We ran r2SCAN ΔSCF on a Zn atom (with a share of the trapped electrons; neighbours O at 1.94, 2.11 and 2.11 Å; nearest metal In at 2.57 Å; 3.01 Å from the defect) at interstitial H (charge -1; as a hydroxyl; nearest metals Ga at 2.4 Å, Zn at 2.5 Å, Ga at 2.7 Å, In at 2.9 Å and Zn at 3.0 Å) in InGaZnO₄ in a low-density amorphous state at 5.53 g/cm³ (remark: not checked against measurements; a learned potential made the glass; metals trap two of the electrons, and in HSE06 such forms are almost never as stable as charge +1; includes a lasting rearrangement of the glass; without the cell's charged background, about 0.2 eV higher per unit of positive charge) and found that its core-level Zn 2p binding-energy shift (relative to its element's mean in the defect-free film) is -0.19 eV.